compound & space group & theory & remark & result \\
\hline
Cs16Ag7In8RhCl48 & Fm-3m & HSEsol & the magnetic order is undecided & maximum local moment m$_{max}$ 1.58 μ_B; magnetization 0.01 T \\
Gd$_2$O$_3$ & R$\bar{3}$m, #166 & r2SCAN & - & maximum local moment m$_{max}$ 6.83 μ_B; magnetization 0.00 T; min(E$_{non}$-FM) − E$_{FM}$ -4.7 meV per magnetic atom \\